Computed values

Calculations on MoU2K2O10 (P2_1/c, no. 14) with HSE06 yield a calculated direct band gap of 3.73 eV, a calculated E_g^SOC of 3.22 eV and a calculated minimum direct band gap with spin-orbit coupling of 3.22 eV.
With r2SCAN, we obtain for MgHf2Pd3 (P4/mmm) a mean atomic volume of 17.6 Å³ per atom.
Calculations on Zn5RuZr6 (Cmmm, no. 65) with r2SCAN yield a L* of 80, a CIELAB a* of -2, a yellowness (b*) of 4 and a CIELAB chroma of 4.
Calculations on TmK3Si2O7 (P6_3/mcm, no. 193) with r2SCAN yield an effective hole mass parallel to the ab plane of 1.5 m₀ and a m*_h,∥c of 9.0 m₀.
With r2SCAN+rVV10, we obtain for NaHgAuS2 (Pccm) an energy above the hull (EAH) of 51 meV per atom, an E_coh of 2.86 eV atom⁻¹, a mass per unit volume of 6.91 g/cm^3 and a formation energy with SOC of -0.489 eV atom⁻¹.
Calculations on GeSiO4 (I-4, no. 82) with r2SCAN yield an EFG tensor eigenvalue V_zz for Ge of 0.24 ×10²¹ V/m², a germanium electric field gradient (EFG) asymmetry parameter of 0.00, a magnitude of the Ge quadrupole coupling constant of 1.15 MHz, a frequency of the uppermost Ge NQR line of 0.192 MHz, an EFG tensor eigenvalue V_zz for Si of 0.155 ×10²¹ V/m² and a silicon electric field gradient (EFG) asymmetry parameter of 0.00.
With r2SCAN, we obtain for the 119Sn Mössbauer spectrum of Sn2Mg2Ca (I4/mmm, no. 139) a Sn Mössbauer shift δ (w.r.t. CaSnO3 or SnO2) of 1.90 mm/s, a Sn Mössbauer ΔE_Q of -1.16 mm/s, an EFG tensor eigenvalue V_zz for Sn of 14.0 ×10²¹ V/m² and a tin electric field gradient (EFG) asymmetry parameter of 0.00.
With r2SCAN+rVV10, we obtain for SrNaSb (P-62m, no. 189) an effective mass of electrons of 0.29 m₀.